DFT results

optB88-vdW//rev-vdW-DF2 run on dissociation of adsorbed CH3N(CH2)CH2C(CH2)O into adsorbed CH2N(CH2)CH2C(CH2)O and H on Cu(111) (remark: not checked against measurements) finished: reaction energy with each species adsorbed separately = 0.64 eV
optB88-vdW//rev-vdW-DF2 run on CN-covered Al-terminated Al3Ti(110), surface cell area 1.4 nm² (remark: not checked against measurements; the surface itself rearranges; may be far too high, as forms that rebuild the surface were set aside) finished: integral formation energy per adsorbate at 7.1 nm⁻² coverage, vs. CH4(g), NH3(g) and H2(g) = 1.81 eV, integral formation energy per adsorbate at 8.6 nm⁻² coverage, vs. CH4(g), NH3(g) and H2(g) = 1.92 eV
rev-vdW-DF2 run on Mo(N(CH3)2)3 adsorbed on Mo(321) finished: nearest-neighbour distance from adsorbate Mo to surface Mo = 2.48 Å, shortest N-Mo distance (adsorbate N, surface Mo) = 2.14 Å, shortest C-Mo distance (adsorbate C, surface Mo) = 2.59 Å, longest intra-adsorbate Mo-N bond length = 2.37 Å, longest intra-adsorbate C-N bond length = 1.48 Å
RPBE//r²SCAN+rVV10 run on clean Ru(10-10) slab, etch step Cl2(g) → 2 Cl (each on 2 Ru) (Cl2 breaking its Cl-Cl bond), 0.92 nm² surface cell (remark: not checked against measurements; its electronic state is in doubt; r2SCAN+rVV10's magnetism here may be an artefact) finished: energy change from the separated reactants to the product = -4.45 eV
r²SCAN+rVV10//rev-vdW-DF2 run on solid Cu(C8H15N2)2 (C8H15N2 has SMILES CC[N-]C(C)=CC(C)=NC), crystal of discrete molecules packed in P-1, 4 f.u. in the primitive cell (remark: the same calculation in rev-vdW-DF2 missed its lab check on differences between like compounds) finished: E_sub (no ZPE or thermal corrections) = 137.9 kJ/mol, sublimation enthalpy at 298 K from the static energy with a −2RT correction = 133.0 kJ/mol
CCSD(T)//ωB97X-D3(BJ) run on the gas-phase dissociative ionization e⁻ + SeS → Se⁺ + S + 2 e⁻ (remark: not checked against measurements) finished: thermochemical threshold at 0 K = 13.27 eV
transition-state theory on r²SCAN+rVV10 (no better than guessing on published processes) run on TiN(111) bearing a full monolayer of O on the next N sites, one third of them capped with H, vs. amorphous SiO2 at 4.1 OH/nm², initial uptake of HfCl4 after the inhibitor (dimethylamino)trimethylsilane (100 Pa; a layer with a one-molecule gap in each cell wherever it stays), at 10 Pa precursor (remark: this method missed its lab check on sticking probabilities; first steps on ideal surfaces, not a film's selectivity; one patch of a glass that a learned potential made; the slab has a lower form; this approach missed its lab check on selectivity; uptake on SiO2 may be too high; uptake on oxidised TiN is rough) finished: log₁₀ of the uptake-rate ratio of oxidized TiN to SiO2 at 150 °C = 1.5, log₁₀ of the uptake-rate ratio of oxidized TiN to SiO2 at 250 °C = 2.0
transition-state theory on rev-vdW-DF2//r²SCAN+rVV10 run on a-InGaZnO4 (6.9 OH/nm²), reaction C3H9OSi* + H* → C3H10OSi at a full inhibitor layer of (dimethylamino)trimethylsilane (bound by SiMe3(NMe2) + H* → SiC3H9* + C2H7N; 3.4 per nm²), 1.16 nm² supercell (remark: r2SCAN+rVV10 missed its lab check on layers' densities and losses; one patch of a glass that a learned potential made; the saddle may be that of another motion; the slab has a lower form) finished: activation energy of the forward reaction from the local Arrhenius slope at 250 °C = 1.31 eV, log10 k_fwd (k_fwd in s⁻¹) at 250 °C = 0.8, base-10 logarithm of the reverse rate coefficient in s⁻¹ at 250 °C = 10.9
r²SCAN on r²SCAN+rVV10 geometries run on In_Al substitutional defect at the 180° DW on (21-30) in wz-AlN, stepped IDB* (a kink each 2½ cells), propagating through movement of those kinks, net defect charge 0, one defect in each 82 Å² of wall (remark: not checked against measurements) finished: domain-wall step barrier through the defect, easier direction = 0.972 eV, barrier to the wall stepping through the defect in the less favourable direction = 0.984 eV, overall barrier to wall passage through the defect, lower-barrier direction = 1.292 eV, overall migration barrier of the domain wall past the defect in the harder direction = 1.302 eV, energy barrier for moving the defect-free domain wall over the same wall area = 1.027 eV
PBE0-D3(BJ)//ωB97X-D3(BJ) run on dissociative electron capture by gaseous CF3SF5 to form atomic fluorine and SF5CF2⁻ (a loose cluster of fragments), parent molecule: trifluoromethylsulfur pentafluoride (remark: not checked against measurements) finished: thermochemical threshold at 0 K = 2.34 eV
harmonic transition-state theory on RPBE//rev-vdW-DF2 run on reaction W(C6H6)2* → W(cyclo[CCHCHCHCHCH])(C6H6)* + H* on Si-terminated tetragonal WSi2(112) (remark: the barrier may be too low, as DFT didn't follow the whole path; the barrier may be far too high, as the path may not begin at the reactant's lowest pose; no saddle, as the path falls straight to the products) finished: log10 of the rate constant of the forward reaction in s⁻¹ at 200 °C = 11.0, log10 of the rate constant of the forward reaction in s⁻¹ at 300 °C = 11.3, log10 of the rate constant of the forward reaction in s⁻¹ at 400 °C = 11.6, 300 °C reverse rate constant per site at unit coverages, log10(k/s⁻¹) = -7.9, log10 of the probability of reaction per surface impingement from the gas at 300 °C = -7.4
r²SCAN run on amorphous In-Ga-Zn oxide (In:Ga:Zn = 3:1:2), Zn atom (neighbours O at 1.95, 1.99, 2.03 and 2.06 Å; H at 1.72 Å; nearest metal Zn at 2.84 Å; 1.72 Å from the defect) at interstitial H (charge 0; as H on metal; nearest metals Zn at 1.7 Å, Zn at 1.9 Å, Zn at 2.7 Å, In at 3.0 Å and Zn at 3.1 Å) (remark: a learned potential made the glass; the structure isn't a minimum in HSE06; this form is never the stable one in HSE06) finished: s-orbital spin population in the atom's PAW sphere = 0.000 electrons, atomic p spin population (PAW sphere) = 0.006 electrons, d-projected spin population within the atomic PAW sphere = 0.069 electrons
r²SCAN run on Pca2₁ Hf0.5Zr0.5O2 with 6.25% Sn on the cation sites, (001) film, biaxial strain ε = -2%, one quasi-random cation arrangement in a Hf15Zr15Sn2O64 cell (remark: not checked against measurements) finished: lattice constant a = 5.170 Å, b-axis lattice constant = 4.946 Å, lattice parameter c = 5.142 Å
GGA-PBEsol run on Mo_5 cluster on bare TaN(100) with a distorted cubic structure of the substrate, most stable configuration found, no reaction with the surface (remark: the same calculation in r2SCAN+rVV10 missed its lab check; rests on an intact structure that is metastable against reacting with the surface; a soft, vacancy-free slab, unlike the real crystal) finished: cluster binding energy per atom vs. separated adatoms on the surface (positive = bound) = 1.57 eV, E_(N−1) + E1 − EN (adsorbed clusters and isolated adatom) = 1.71 eV, formation energy per atom relative to the bulk metal = 1.65 eV, per-atom atomisation energy of the adsorbed cluster into gas-phase atoms, leaving the clean slab = 5.46 eV, fragmentation energy, N → 3 + 2 atoms, both fragments adsorbed = 2.57 eV
r²SCAN run on amorphous In-Ga-Zn oxide (In:Ga:Zn = 5:1:6), In atom (bonded to 6 O; to 5 O without the defect; 2.23 Å from the defect) at an O vacancy (charge +2; the missing O was bonded to 2 In and 2 Zn; nearest metals Zn at 1.9 Å, In at 2.2 Å, In at 2.3 Å, Zn at 2.6 Å and Ga at 3.2 Å) (remark: such values missed their lab check, which had only other elements; a learned potential made the glass) finished: ¹¹⁵In C_Q = 315 MHz, quadrupolar asymmetry parameter ηQ = 0.53
r²SCAN run on V_O + 2 F near the a-HfO2/a-SiO2 interface, at a depth of 1.2 Å in amorphous HfO2 from interface 1 (remark: one site in one model; a nearby site is lower; a lower state of another sort isn't counted; a lower structure may be missing; includes a wider rearrangement of the stack; not checked against measurements) finished: binding energy of 2 F relative to free atoms (positive = bound), with the Fermi level at the valence band maximum of amorphous HfO2 = 6.48 eV, Eb relative to 2 free F atoms (positive if bound), EF at midgap of a-HfO2 = 10.93 eV